Calculations on the (10-10) surface of Ca2Al7 (R-3m) with DFT (LDA) yield an E_surf of 1.0 J/m^2.
With DFT-r2SCAN, we obtain for the (100) facet of Co2Zr4N (Fd-3m, No. 227) an E_surf of 2.2 J/m^2.
With DFT-r2SCAN, we obtain for the (010) facet of FeMnZr (Amm2, No. 38) an E_surf of 2.2 J/m^2.
With DFT-r2SCAN, we obtain for the (40-1) surface of Fe8Co2Ga (C2/m) an E_surf of 2.5 J/m^2.
With DFT-r2SCAN, we obtain for the (210) facet of InIrLu2 (Fm-3m, No. 225) an E_surf of 1.1 J/m^2.
Calculations on the (100) facet of SnAlAgSe4 (I-4, No. 82) with r²SCAN+rVV10 yield an E_surf of 0.7 J/m^2.
Calculations on the (103) facet of AcGe2 (I41/amd, No. 141) with DFT-r2SCAN yield an E_surf of 0.7 J/m^2.
With DFT-r2SCAN, we obtain for the (111) facet of NiPuC2 (Amm2, No. 38) an E_surf of 1.3 J/m^2.
Calculations on the (110) facet of FeMoTa4 (P4/mmm, No. 123) with DFT-r2SCAN yield an E_surf of 2.8 J/m^2.
With DFT-r2SCAN, we obtain for the (11-1) surface of Ba6RhAu3 (P21/c) an E_surf of 0.5 J/m^2.
With DFT-r2SCAN, we obtain for the (101) facet of NiSmSi3 (Cmmm, No. 65) (spin-restricted) an E_surf of 1.5 J/m^2.
With r²SCAN+rVV10, we obtain for the (110) surface of cubic Laves phase LaAl2 (Fd-3m) an E_surf of 1.3 J/m^2.
Calculations on the (013) facet of Ni2Fe (Immm, No. 71) with DFT-r2SCAN yield an E_surf of 2.2 J/m^2.
With DFT-r2SCAN, we obtain for the (11-20) facet of Al2CaAs2O7 (R-3c, No. 167) an E_surf of 0.7 J/m^2.
Calculations on the (102) facet of GaBe2CuSe4 (I-4, No. 82) with r²SCAN+rVV10 yield an E_surf of 0.6 J/m^2.
With r²SCAN+rVV10, we obtain for the (11-20) facet of Ga2Co3Ge2 (R-3m, No. 166) (spin-restricted) an E_surf of 1.6 J/m^2.
With r²SCAN+rVV10, we obtain for the (110) facet of A15 PtMo3 (Pm-3n, No. 223) an E_surf of 3.4 J/m^2.
Calculations on the (110) facet of Cu2Tl2GeTe4 (Fmm2, No. 42) with DFT-r2SCAN yield an E_surf of 0.2 J/m^2.
Calculations on the (111) facet of Ga3Fe5 (Fmm2, No. 42) with DFT-r2SCAN yield an E_surf of 1.6 J/m^2.
With DFT-PBEsol, we obtain for the (113) facet of AlZn2Hf (P4/mmm, No. 123) an E_surf of 2.0 J/m^2.
Calculations on the (0001) surface of D024 HfPt3 (P63/mmc) with DFT-r2SCAN yield an E_surf of 2.0 J/m^2.
Calculations on the (001) facet of Ga8RhY2 (P4/mmm, No. 123) with DFT-r2SCAN yield an E_surf of 0.8 J/m^2.
With DFT-r2SCAN, we obtain for the (010) surface of Cu2CdGeTe2S2 (Pmn21) an E_surf of 0.2 J/m^2.
Calculations on the (001) surface of Nb3GaC (Cmcm) with DFT-r2SCAN yield an E_surf of 2.6 J/m^2.